Simulation summary

At the B1WC level, CaMgSe2 (P4/mmm) shows a calculated electronic band gap of 2.27 eV.
According to PBEsol, ScGa2Al2N5 (R3m) (-0.5% biaxial strain in the (0001) plane) has a calculated electronic band gap of 2.58 eV.
According to LDA+SOC, NiAu (P4/nmm) (at 4 GPa) has a calculated electronic band gap of 0.00 eV.
According to HSE06, YTeF (P4/nmm) has a calculated electronic band gap of 0.73 eV.